Simulation summary

The reaction Si-H* + BCl3 → Si-Cl* + BHCl2 (ligand's swap with surface hydrogen) on Si(100)-(2×1), with one H on each dimer atom (1.18 nm² cell) was studied in transition-state theory on RPBE//r2SCAN+rVV10 (remark: not checked against measurements), where its log10 of the number of barrier crossings per second per free site from the gas at 1 Torr and 100 °C equals -16.0, its log10 of the number of barrier crossings per second per free site from the gas at 1 Torr and 200 °C equals -12.4, its log10 of the number of barrier crossings per second per free site from the gas at 1 Torr and 300 °C equals -10.0 and its log10 of the number of barrier crossings per second per free site from the gas at 1 Torr and 400 °C equals -8.2.
Within transition-state theory on r2SCAN+rVV10, the reaction B(CH3)3(g) → B(CH3)2* + CH3* (dissociative adsorption; the two halves go to the two atoms of one dimer) at whichever two nearby dimer atoms give the lowest path (bare Ge and bare Ge) on unpassivated, adsorbate-free Ge(001) surface, 2×1 (A = 2.56 nm² per surface cell) (remark: this method missed its lab check on barriers) is found to have a log10 of the number of barrier crossings per second per free site from the gas at 1 Torr, 300 °C of -0.5, a log10 of the number of barrier crossings per second per free site from the gas at 1 Torr, 400 °C of -0.3, a log10 of the number of barrier crossings per second per free site from the gas at 1 Torr, 500 °C of -0.2, a base-10 logarithm of the rate constant (s⁻¹) at 300 °C, with the adsorbed state as the initial state of 7.8, a base-10 logarithm of the rate constant (s⁻¹) at 400 °C, with the adsorbed state as the initial state of 8.4 and a base-10 logarithm of the rate constant (s⁻¹) at 500 °C, with the adsorbed state as the initial state of 8.9.
Within transition-state theory on rev-vdW-DF2//r2SCAN+rVV10, the etch step (*O)3SiF + H2O(g) → (*O)2SiF(OH) + *OH (H2O breaking the Si-O back bond; biaxially strained by -2%) on SiO2(101) surface in the α-cristobalite phase with a silanol number of 4.9 OH/nm² (single silanols) (simulation cell of 1.57 nm²) (remark: r2SCAN+rVV10 missed its lab check on barriers; a higher saddle may lie on the way) is found to have a decadic logarithm of the barrier-crossing frequency per vacant site in s⁻¹ from the gas at 1 Torr and 25 °C of -15.5, a decadic logarithm of the barrier-crossing frequency per vacant site in s⁻¹ from the gas at 1 Torr and 250 °C of -8.1, a decadic logarithm of the barrier-crossing frequency per vacant site in s⁻¹ from the gas at 1 Torr and 600 °C of -4.0, a log10 of the forward rate constant (s⁻¹) at 25 °C, starting from the adsorbed reactant of -15.4, a log10 of the forward rate constant (s⁻¹) at 250 °C, starting from the adsorbed reactant of -3.8 and a log10 of the forward rate constant (s⁻¹) at 600 °C, starting from the adsorbed reactant of 2.4.